Relaxed structures from a DFT study of W substituting for Co at the Σ3 (112)[1-10] symmetric tilt grain boundary in fluorite CoSi2

They can include metastable forms and reference structures, such as a clean host or a free molecule. Learned potentials proposed many of the starting structures, and made any amorphous part.

A slab (Co65Si132W), relaxed in r2SCAN with the first 27 atoms held:
198
Lattice="11.276 0 0 0 9.2068 0 0 0 36.63" pbc="T T F"
Si 0.942 2.056 15.955
Si 4.701 2.056 15.955
Si 8.459 2.056 15.955
Co 0.942 4.343 16.138
Co 4.701 4.343 16.138
Co 8.459 4.343 16.138
Si 0.942 6.712 16.061
Si 4.701 6.712 16.061
Si 8.459 6.712 16.061
Si 2.821 5.323 17.182
Si 6.58 5.323 17.182
Si 10.339 5.323 17.182
Co 2.821 7.716 17.198
Co 6.58 7.716 17.198
Co 10.339 7.716 17.198
Si 2.821 0.9 17.333
Si 6.58 0.9 17.333
Si 10.339 0.9 17.333
Si 0.942 2.677 18.299
Si 4.701 2.677 18.299
Si 8.459 2.677 18.299
Co 0.942 4.953 18.475
Co 4.701 4.953 18.475
Co 8.459 4.953 18.475
Si 0.942 7.269 18.515
Si 4.701 7.269 18.515
Si 8.459 7.269 18.515
Co 2.831 4.141 6.496
Co 6.59 4.141 6.496
Co 10.348 4.141 6.496
Si 2.828 6.376 6.549
Si 6.587 6.376 6.549
Si 10.345 6.376 6.549
Si 0.951 4.948 7.436
Si 4.709 4.948 7.436
Si 8.468 4.948 7.436
Co 0.949 7.262 7.412
Co 4.707 7.261 7.412
Co 8.466 7.261 7.413
Si 0.946 0.347 7.507
Si 4.704 0.347 7.507
Si 8.463 0.347 7.507
Co 2.826 1.195 8.455
Co 6.585 1.195 8.455
Co 10.343 1.195 8.455
Si 2.828 8.094 8.473
Si 6.587 8.094 8.473
Si 10.345 8.094 8.473
Si 2.823 3.445 8.587
Si 6.582 3.445 8.587
Si 10.34 3.445 8.588
Si 0.947 1.936 9.591
Si 4.705 1.936 9.591
Si 8.464 1.936 9.591
Co 0.946 4.243 9.636
Co 4.704 4.243 9.636
Co 8.463 4.243 9.636
Si 0.945 6.536 9.575
Si 4.704 6.536 9.575
Si 8.462 6.536 9.575
Si 2.824 0.433 10.634
Si 6.583 0.433 10.634
Si 10.341 0.433 10.635
Co 2.825 7.326 10.638
Co 6.583 7.326 10.638
Co 10.342 7.326 10.639
Si 2.826 5.024 10.681
Si 6.584 5.024 10.681
Si 10.343 5.024 10.681
Si 0.946 8.099 11.716
Si 4.704 8.099 11.716
Si 8.463 8.099 11.716
Co 0.945 1.18 11.765
Co 4.704 1.18 11.765
Co 8.462 1.18 11.766
Si 0.942 3.475 11.793
Si 4.7 3.475 11.793
Si 8.459 3.475 11.793
Si 2.821 6.552 12.812
Si 6.579 6.552 12.812
Si 10.338 6.552 12.813
Si 2.824 1.944 12.859
Si 6.582 1.944 12.858
Si 10.341 1.944 12.858
Co 2.822 4.245 12.864
Co 6.58 4.245 12.864
Co 10.339 4.245 12.864
Si 0.942 0.433 13.914
Si 4.7 0.433 13.914
Si 8.459 0.433 13.914
Si 0.943 5.035 13.927
Si 4.702 5.035 13.927
Si 8.46 5.035 13.927
Co 0.942 7.329 13.887
Co 4.7 7.329 13.887
Co 8.459 7.328 13.887
Si 2.822 8.108 14.91
Si 6.581 8.108 14.909
Si 10.34 8.107 14.909
Si 2.821 3.574 15.026
Si 6.58 3.575 15.026
Si 10.338 3.575 15.026
Co 2.822 1.181 15.097
Co 6.58 1.181 15.096
Co 10.339 1.181 15.097
Co 2.822 1.868 19.337
Co 6.578 1.869 19.34
Co 10.339 1.868 19.337
Si 2.823 8.741 19.431
Si 6.58 8.741 19.43
Si 10.34 8.741 19.429
Si 2.822 4.191 19.542
Si 6.579 4.191 19.543
Si 10.338 4.191 19.54
Si 0.943 1.146 20.53
Si 4.699 1.149 20.541
Si 8.457 1.148 20.53
Si 0.944 5.73 20.593
Si 4.701 5.732 20.593
Si 8.46 5.733 20.595
Co 0.944 8.068 20.585
Co 4.702 8.07 20.587
Co 8.46 8.07 20.585
Si 2.825 2.642 21.594
Si 6.575 2.643 21.599
Si 10.342 2.64 21.593
Co 2.824 4.958 21.673
Co 6.578 4.962 21.676
Co 10.338 4.957 21.676
Si 2.823 7.266 21.678
Si 6.581 7.267 21.68
Si 10.339 7.264 21.673
Co 0.949 1.899 22.691
Co 4.694 1.899 22.714
Co 8.456 1.899 22.689
Si 0.944 4.192 22.74
Si 4.7 4.191 22.747
Si 8.455 4.194 22.745
Si 0.951 8.807 22.754
Si 4.708 8.81 22.757
Si 8.459 8.807 22.757
Si 2.816 1.143 23.839
Si 6.581 1.145 23.82
Si 10.339 1.134 23.788
Si 2.831 5.734 23.831
Si 6.581 5.736 23.84
Si 10.344 5.733 23.834
Co 2.835 8.045 23.837
Co 6.582 8.044 23.845
Co 10.342 8.037 23.833
Si 4.691 2.639 24.914
Si 0.957 2.65 24.88
Si 8.45 2.659 24.878
Co 0.956 4.948 24.903
Co 4.704 4.942 24.912
Co 8.455 4.961 24.916
Si 4.705 7.247 24.913
Si 0.952 7.25 24.88
Si 8.462 7.268 24.918
Co 6.59 1.884 26.017
Co 10.343 1.894 25.958
Si 2.826 4.188 26.003
Si 6.578 4.193 26.01
Si 10.347 4.221 25.975
Si 2.852 8.777 26.006
Si 6.594 8.787 26.007
Si 10.347 8.798 25.993
Co 2.792 1.876 26.059
Co 0.971 8.011 27.046
Si 0.895 1.146 27.148
Si 4.701 1.146 27.094
Si 8.481 1.137 27.073
Si 0.968 5.718 27.051
Si 4.707 5.706 27.06
Si 8.443 5.728 27.058
Co 4.727 8.019 27.102
Co 8.468 8.034 27.12
Si 10.337 2.774 28.009
Si 10.353 7.264 28.135
Si 2.782 2.651 28.201
Si 6.64 2.651 28.171
Co 6.579 4.949 28.191
Co 2.839 4.955 28.17
Co 10.335 5.035 28.154
Si 2.84 7.216 28.228
Si 6.582 7.193 28.187
Si 4.707 4.12 29.134
Si 8.46 4.165 29.115
Si 1 8.76 29.085
Si 4.706 8.846 29.132
Si 0.968 4.241 29.152
Si 8.203 8.797 29.211
Co 4.742 1.833 29.346
Co 8.707 1.852 29.282
W 0.561 1.805 29.708
Si 6.718 1.293 30.23
Si 10.152 0.136 30.347
Si 2.855 1.546 30.387

A slab (Co65Si132W), relaxed in r2SCAN with the first 27 atoms held:
198
Lattice="11.276 0 0 0 9.2068 0 0 0 36.63" pbc="T T F"
Si 0.942 2.056 15.955
Si 4.701 2.056 15.955
Si 8.459 2.056 15.955
Co 0.942 4.343 16.138
Co 4.701 4.343 16.138
Co 8.459 4.343 16.138
Si 0.942 6.712 16.061
Si 4.701 6.712 16.061
Si 8.459 6.712 16.061
Si 2.821 5.323 17.182
Si 6.58 5.323 17.182
Si 10.339 5.323 17.182
Co 2.821 7.716 17.198
Co 6.58 7.716 17.198
Co 10.339 7.716 17.198
Si 2.821 0.9 17.333
Si 6.58 0.9 17.333
Si 10.339 0.9 17.333
Si 0.942 2.677 18.299
Si 4.701 2.677 18.299
Si 8.459 2.677 18.299
Co 0.942 4.953 18.475
Co 4.701 4.953 18.475
Co 8.459 4.953 18.475
Si 0.942 7.269 18.515
Si 4.701 7.269 18.515
Si 8.459 7.269 18.515
Co 2.813 4.216 6.428
Co 10.355 4.215 6.428
Co 6.583 4.183 6.474
Si 6.582 6.436 6.536
Si 2.852 6.476 6.49
Si 10.312 6.475 6.489
Si 0.94 0.255 7.245
Si 0.945 5.14 7.309
W 0.946 2.672 7.365
Si 4.725 4.977 7.416
Si 8.442 4.977 7.415
Co 0.945 7.309 7.386
Co 4.702 7.292 7.412
Co 8.463 7.293 7.411
Si 4.733 0.345 7.53
Si 8.43 0.345 7.53
Co 2.819 1.218 8.394
Co 10.343 1.217 8.396
Co 6.582 1.218 8.464
Si 2.989 3.523 8.541
Si 10.173 3.52 8.539
Si 2.828 8.111 8.478
Si 6.582 8.1 8.498
Si 10.337 8.11 8.478
Si 6.58 3.47 8.574
Co 0.942 4.196 9.494
Si 4.7 1.933 9.594
Si 8.463 1.932 9.595
Co 4.717 4.264 9.647
Co 8.445 4.264 9.647
Si 0.943 6.529 9.559
Si 4.706 6.555 9.576
Si 8.456 6.555 9.574
Si 0.943 1.861 9.696
Si 2.845 0.42 10.623
Si 6.581 0.44 10.643
Si 10.317 0.419 10.623
Co 2.808 7.321 10.631
Co 10.354 7.32 10.631
Si 2.789 5.017 10.666
Si 6.581 5.033 10.702
Si 10.373 5.016 10.667
Co 6.582 7.335 10.654
Si 0.943 3.508 11.737
Si 0.943 8.088 11.728
Si 4.695 8.094 11.72
Si 8.468 8.093 11.72
Co 0.943 1.178 11.762
Co 4.695 1.183 11.763
Co 8.468 1.182 11.764
Si 4.71 3.483 11.794
Si 8.45 3.482 11.793
Co 2.81 4.244 12.847
Co 10.35 4.244 12.846
Si 6.58 6.547 12.819
Si 2.82 6.551 12.808
Si 10.339 6.551 12.807
Si 2.822 1.946 12.866
Si 6.581 1.943 12.858
Si 10.34 1.945 12.866
Co 6.581 4.243 12.882
Si 0.942 0.432 13.916
Si 4.7 0.433 13.913
Si 8.46 0.432 13.913
Si 0.943 5.036 13.924
Si 4.693 5.032 13.923
Si 8.469 5.032 13.924
Co 0.942 7.328 13.89
Co 4.699 7.326 13.888
Co 8.461 7.326 13.888
Si 2.822 8.106 14.909
Si 6.581 8.107 14.91
Si 10.34 8.105 14.909
Si 2.82 3.575 15.019
Si 6.58 3.572 15.034
Si 10.339 3.574 15.019
Co 2.82 1.178 15.098
Co 6.58 1.178 15.097
Co 10.34 1.178 15.099
Co 2.821 1.868 19.337
Co 6.58 1.866 19.337
Co 10.338 1.868 19.337
Si 2.82 8.74 19.431
Si 6.58 8.739 19.431
Si 10.339 8.741 19.431
Si 2.821 4.192 19.542
Si 6.58 4.187 19.538
Si 10.339 4.192 19.542
Si 0.942 1.148 20.529
Si 4.699 1.143 20.529
Si 8.46 1.144 20.53
Si 0.942 5.733 20.596
Si 4.698 5.731 20.593
Si 8.461 5.731 20.594
Co 0.941 8.071 20.587
Co 4.697 8.067 20.585
Co 8.462 8.068 20.586
Si 2.82 2.644 21.593
Si 6.581 2.635 21.596
Si 10.341 2.645 21.593
Co 2.818 4.961 21.677
Co 6.579 4.953 21.668
Co 10.34 4.962 21.677
Si 2.819 7.269 21.687
Si 6.579 7.258 21.668
Si 10.34 7.269 21.687
Co 0.942 1.898 22.689
Co 4.694 1.89 22.692
Co 8.466 1.89 22.692
Si 4.699 4.182 22.736
Si 8.458 4.182 22.736
Si 0.94 4.199 22.758
Si 0.942 8.804 22.763
Si 4.691 8.797 22.757
Si 8.469 8.798 22.758
Si 2.816 1.136 23.804
Si 6.579 1.128 23.793
Si 10.341 1.136 23.804
Si 2.818 5.725 23.842
Si 6.581 5.719 23.833
Si 10.346 5.726 23.843
Co 6.58 8.03 23.821
Co 2.811 8.032 23.863
Co 10.349 8.034 23.864
Si 4.698 2.638 24.886
Si 8.465 2.639 24.886
Si 0.944 2.671 24.86
Co 4.698 4.935 24.898
Co 8.465 4.936 24.897
Co 0.944 4.972 24.94
Si 4.706 7.237 24.894
Si 8.453 7.238 24.895
Si 0.942 7.275 24.968
Co 2.811 1.875 25.996
Co 6.582 1.869 25.98
Co 10.351 1.876 25.996
Si 2.833 4.184 26.006
Si 6.582 4.178 25.986
Si 10.329 4.184 26.004
Si 2.821 8.768 26.021
Si 6.581 8.773 25.988
Si 10.341 8.768 26.023
Si 0.943 1.139 26.976
Si 4.708 1.106 27.049
Si 8.454 1.106 27.049
Si 4.694 5.686 27.049
Si 8.47 5.686 27.049
Si 0.944 5.724 27.09
Co 4.713 7.987 27.069
Co 8.446 7.986 27.07
Co 0.943 8.043 27.253
Si 6.584 2.637 28.138
Si 2.789 2.598 28.174
Si 10.377 2.602 28.172
Co 2.826 4.911 28.209
Co 10.338 4.913 28.207
Co 6.583 4.962 28.157
Si 2.858 7.175 28.151
Si 6.577 7.205 28.193
Si 10.302 7.176 28.151
Si 0.953 0.033 29.145
Si 4.745 4.125 29.104
Si 8.42 4.125 29.104
Si 0.944 4.222 29.113
Co 4.667 1.851 29.231
Co 8.504 1.852 29.232
Si 4.702 8.779 29.16
Si 8.47 8.78 29.159
Si 6.585 1.083 30.117
Si 2.88 0.898 30.184
Si 10.294 0.898 30.173
